DFT results

According to PET-OMat-S (machine-learned potential), IrNi2Sn (P4/mmm, tetragonal) has a lowest Γ-point phonon frequency excluding acoustic modes (imaginary reported as negative) of 90.52 cm⁻¹. At the HSEsol level, TiPdSi (P-62m, hexagonal) shows a polycrystalline shear wave velocity of 3.505 km s⁻¹ and an elastic Debye temperature θD of 480.3 K. At the LDA level, SbAuF6 (R-3) (remark: doubtful: it relaxed to a cell whose proportions differ from the given one's by over 8%) shows a V/N of 13.3 Å^3/atom. According to CAM-B3LYP, alpha-ditin pyrophosphate has a calculated minimum direct band gap of 7.699 eV.